Crystal & Symmetry & Case & Theory & Remark & Result \\
\hline
MoNiP2 & P63/mmc, No. 194 & - & PBE & - & density of electronic states g(E) within roughly 0.2 eV on either side of the Fermi level 0.309 states/eV per atom \\
GeGa2Te4 & I-4m2, No. 119 & on the lattice of GeSb2Te4 & LDA & - & density of electronic states g(E) within roughly 0.2 eV on either side of the Fermi level 0.664 states/eV per atom \\
WMo & Cmmm & -4.5% biaxial strain in the (001) plane & revTPSS & - & density of electronic states g(E) within roughly 0.2 eV on either side of the Fermi level 0.534 states/eV per atom; average Fermi velocity 8.044 10⁵ m/s; ΔE vs. the undeformed cell 124.4 meV atom⁻¹; average in-plane normal stress (+ tensile, − compressive) -30.20 GPa \\
ZrHf3N4 & Pm-3m, No. 221 & - & PBE & - & density of electronic states g(E) within roughly 0.2 eV on either side of the Fermi level 0.322 states/eV per atom \\
Al4Sr & I4/mmm, No. 139 & +3% uniaxial strain along [001], other dimensions held & r2SCAN & doubtful & density of electronic states g(E) within roughly 0.2 eV on either side of the Fermi level 0.236 states/eV per atom \\
Ni5PdFeMn & P4/mmm, No. 123 & - & WC & doubtful & density of electronic states g(E) within roughly 0.2 eV on either side of the Fermi level 0.695 states/eV per atom; spin polarization near the Fermi level -36.26 % \\
CdCaLi4Ge2 & R-3m, No. 166 & +1% biaxial strain in the (0001) plane & PBEsol & - & density of electronic states g(E) within roughly 0.2 eV on either side of the Fermi level 0.244 states/eV per atom \\
TaMoCo4Ni2 & Amm2 & -0.8% biaxial strain in the (010) plane & LDA & - & density of electronic states g(E) within roughly 0.2 eV on either side of the Fermi level 0.855 states/eV per atom; spin polarization near the Fermi level -20.25 %; maximum local spin moment 0.138 Bohr magnetons; ΔE vs. the undeformed cell 2.424 meV atom⁻¹; average in-plane normal stress (+ tensile, − compressive) -4.251 GPa \\
Ni2Co4Rh & R3m, No. 160 & - & PBE & - & density of electronic states g(E) within roughly 0.2 eV on either side of the Fermi level 1.253 states/eV per atom; spin polarization near the Fermi level -62.80 %; maximum local spin moment 1.870 Bohr magnetons \\
4H-copper & - & - & rev-vdW-DF2 & - & density of electronic states g(E) within roughly 0.2 eV on either side of the Fermi level 0.304 states/eV per atom; average Fermi velocity 9.989 10⁵ m/s; E − E_fcc 3.42 meV atom⁻¹ \\
TaNbN2 & P-6m2 & at 6 GPa & AM05 & - & density of electronic states g(E) within roughly 0.2 eV on either side of the Fermi level 0.081 states/eV per atom \\
CrGaP & P-62m, No. 189 & - & PBEsol & - & density of electronic states g(E) within roughly 0.2 eV on either side of the Fermi level 0.780 states/eV per atom; spin polarization near the Fermi level -3.39 %; maximum local spin moment 0.445 Bohr magnetons \\
Ti4CN3 & Cmmm, No. 65 & +2% biaxial strain in the (001) plane, other dimensions held & PBEsol & - & density of electronic states g(E) within roughly 0.2 eV on either side of the Fermi level 0.368 states/eV per atom; ΔE vs. the undeformed cell 15.63 meV atom⁻¹; average in-plane normal stress (+ tensile, − compressive) 12.90 GPa \\
La3Si2 & P4/mbm, No. 127 & -0.8% biaxial strain in the (001) plane & r2SCAN & - & density of electronic states g(E) within roughly 0.2 eV on either side of the Fermi level 1.001 states/eV per atom; ΔE vs. the undeformed cell 1.547 meV atom⁻¹; average in-plane normal stress (+ tensile, − compressive) -1.060 GPa \\
PbLi2Si & P63/mmc, No. 194 & at 1 GPa & LAK & doubtful & density of electronic states g(E) within roughly 0.2 eV on either side of the Fermi level 0.351 states/eV per atom \\
HgZnAl6 & P4/mmm & -1.2% biaxial strain in the (110) plane & r2SCAN & - & density of electronic states g(E) within roughly 0.2 eV on either side of the Fermi level 0.336 states/eV per atom; average in-plane normal stress (+ tensile, − compressive) -2.001 GPa \\
CuCo5 & P-6m2, No. 187 & -1.5% biaxial strain in the (0001) plane & PBE & - & density of electronic states g(E) within roughly 0.2 eV on either side of the Fermi level 0.880 states/eV per atom; spin polarization near the Fermi level -63.65 %; maximum local spin moment 1.598 Bohr magnetons; ΔE vs. the undeformed cell 7.090 meV atom⁻¹; average in-plane normal stress (+ tensile, − compressive) -7.007 GPa \\
Mo2W3Nb & Amm2, No. 38 & +1.5% uniaxial strain along [010] & WC & - & density of electronic states g(E) within roughly 0.2 eV on either side of the Fermi level 0.451 states/eV per atom \\
IrRu & P4/mmm, No. 123 & - & PW91 & - & density of electronic states g(E) within roughly 0.2 eV on either side of the Fermi level 0.949 states/eV per atom; average Fermi velocity 6.783 10⁵ m/s \\
IrPt3Si4 & Pm, No. 6 & - & rSCAN & - & density of electronic states g(E) within roughly 0.2 eV on either side of the Fermi level 0.228 states/eV per atom \\
MoTi3N2 & Imm2, No. 44 & - & LDA+SOC & - & density of electronic states g(E) within roughly 0.2 eV on either side of the Fermi level 0.723 states/eV per atom \\
KLaPt2Sb2 & Pmm2 & - & PBEsol & - & density of electronic states g(E) within roughly 0.2 eV on either side of the Fermi level 0.560 states/eV per atom \\
CsKMoF6 & F-43m & +2.4% uniaxial strain along [111] & PBE & - & density of electronic states g(E) within roughly 0.2 eV on either side of the Fermi level 0.819 states/eV per atom; spin polarization near the Fermi level 100 %; maximum local spin moment 1.038 Bohr magnetons \\
cubic perovskite barium bismuth oxide & - & started as R32 & PBE & - & density of electronic states g(E) within roughly 0.2 eV on either side of the Fermi level 0.172 states/eV per atom; ΔE relative to Fm-3m 0.89 meV atom⁻¹ \\